When GePd2Sc2 (C2/c, No. 15) is calculated with r2SCAN meta-GGA, the mean atomic volume is 18 Å³ per atom. We ran r2SCAN meta-GGA on BaMg2Ge2 (P4/nmm) and found that its Im ε_inter at ħω = 0.5 eV is 21, its Im ε_inter at ħω = 0.75 eV is 10, its Im ε_inter at ħω = 1 eV is 6.2, its Im ε_inter at ħω = 1.25 eV is 4.6, its Im ε_inter at ħω = 1.5 eV is 5.0 and its Im ε_inter at ħω = 2 eV is 9.7.